DFT results

We ran HSE06 hybrid DFT on PtGaGe in F-43m and found that its V/N is 18 Å^3/atom. We ran r2SCAN meta-GGA on Fr5CuO2Se in P4/mmm and found that its electron effective mass is 0.42 m_e. We ran PET-OMat-S (machine-learned potential) on In2Ga3NAs4 in R3m (+3% biaxial strain in the (0001) plane, other dimensions held) (remark: without LO-TO splitting) and found that its highest Γ-point phonon frequency is 531 cm^-1. We ran DFT (PBEsol) on AlGaV2O8 in C2/m and found that its V/N is 11 Å^3/atom.